Formula	Space group	System	Functional	Remark	Result
SiGe3	P3m1	-	GFN1-xTB (tight binding)	-	volume 23.7 Å³ per atom
Sb2SSeTe	R3m	sheet, 3 layers	DFT (LDA)	doubtful	electron affinity 4.72 eV
Ta2Nb3CN4	P3m1	O substituting for C, 1 in 4	DFT-PBEsol	doubtful	density of states within about 0.4 eV of the Fermi level 0.209 states/eV per atom
AlGa2P2Sb	P3m1	Sn on the P site (next to 1 Al and 3 Ga), 1 in 8	DFT-PBE	-	lattice constant a 4.082 Å; lattice constant c 10.19 Å; mean distance from the doped site to its 4 nearest neighbours 2.592 Å; change in volume per atom 2.562 %